| compound | space group | case | theory | result | experimental value |
|---|---|---|---|---|---|
| SbPTe3 | C2/m | - | rev-vdW-DF2 | V/N 30.0 Å³ per atom | - |
| ZrHf4S6Se4 | P3m1 | - | rev-vdW-DF2 | harmonic mean of the directional hole effective masses 0.307 m_0 | - |
| NaGeBiTe3 | P3m1 | +1% uniaxial strain along [0001] | DFT-PBEsol | harmonic mean of the directional hole effective masses 0.403 m_0; strain energy 0.304 meV/atom; uniaxial normal stress (compression negative) 0.378 GPa | - |
| Ag4Nb | I4/m | - | PET-OMat-S (machine-learned potential) | V/N 17.8 Å³ per atom | - |
| Al4NiCoW2 | P4mm | - | PET-OMat-S (machine-learned potential) | C44 103.8 GPa; Poisson's ratio ν_H in the Hill approximation 0.320; aggregate compressional wave velocity V_P 5.544 km s⁻¹; transverse sound velocity v_t of the polycrystalline aggregate 2.851 km s⁻¹; Debye temperature from elastic wave velocities 397.6 K | - |
| NiLa | Cmcm | -1% biaxial strain in the (001) plane | DFT-HSE06 | calculated E_g 0.00 eV | unstrained NiLa (Cmcm): band gap = 0 eV (a metal, no gap) |
| Cd4GeSiO8 | P2/m | +1.6% biaxial strain in the (010) plane | DFT-PBEsol | V/N 11.4 Å³ per atom | - |
| RuZr2Hf3N6 | P3m1 | - | DFT-HSE06 | heat of formation -1.28 eV per atom | - |